Mg₂Cd₃Se₃Te₂ (R3m), -4.5% (101̄0) biaxial strain | PET-MAD-S 1.6+D3(BJ) (machine-learned potential) | strain-induced change in total energy 24.76 meV per atom | avg. in-plane stress (+ = tension) -2.926 GPa
CdGa₄Sb₄Se (R3m), (0001)-plane biaxial strain: +1.6%, cell clamped out of plane | r2SCAN | strain-induced change in total energy 5.436 meV per atom | avg. in-plane stress (+ = tension) 1.937 GPa
Pb5S2SeTe2 (I4mm), +2% biaxial strain in the (110) plane | r2SCAN | strain-induced change in total energy 6.552 meV per atom | avg. in-plane stress (+ = tension) 1.613 GPa
BaGeAs2O8 (C2/m), +1.6% biaxial strain in the (001) plane | PET-OMAD-S+D3(BJ) (machine-learned potential) | strain-induced change in total energy 3.821 meV per atom | avg. in-plane stress (+ = tension) 2.725 GPa
manganese tetraboride (Pnnm), uniaxial [100] strain of +2.25% | PET-OMat-S (machine-learned potential) | strain-induced change in total energy 4.819 meV per atom | uniaxial stress (+ tensile, − compressive) 9.615 GPa
RuPtCoAl3 (P4mm), +3% biaxial strain in the (001) plane | PET-OMat-S (machine-learned potential) | strain-induced change in total energy 23.48 meV per atom | avg. in-plane stress (+ = tension) 9.180 GPa
TeAs2 (P-3m1), -0.75% uniaxial strain along [1-100] | MACE-MPA-0+D3(BJ) (machine-learned potential) | strain-induced change in total energy 0.209 meV per atom | uniaxial stress (+ tensile, − compressive) -0.362 GPa
alpha-magnesium pyrovanadate (P2₁/c), [010] axis strained by -3%, remaining dimensions unchanged | LDA | strain-induced change in total energy 5.779 meV per atom | uniaxial stress (+ tensile, − compressive) -5.435 GPa
Nb-Mo compound Nb₂Mo₅ (I4/mmm), uniaxial [110] strain of -0.8% | SevenNet-l3i5 (machine-learned potential) | strain-induced change in total energy 0.290 meV per atom | uniaxial stress (+ tensile, − compressive) -0.708 GPa
zirconium platinum sulfide (ZrPt₂S₆) (C2/m), [010] axis strained by -1.5%, remaining dimensions unchanged | PET-OMAD-S+D3(BJ) (machine-learned potential) (remark: doubtful: it relaxed to a cell whose proportions differ from the given one's by over 8%) | strain-induced change in total energy 2.316 meV per atom | uniaxial stress (+ tensile, − compressive) -2.753 GPa
Cd₂Hg₂STe₃ (P3m1), -0.5% (0001) biaxial strain | Stillinger-Weber (force field) | strain-induced change in total energy 0.423 meV per atom | avg. in-plane stress (+ = tension) -0.434 GPa
ruthenium platinum phosphide (RuPtP) (F4̄3m), (110)-plane biaxial strain: +1%, cell clamped out of plane | PET-OMAD-S (machine-learned potential) | strain-induced change in total energy 4.708 meV per atom | avg. in-plane stress (+ = tension) 5.123 GPa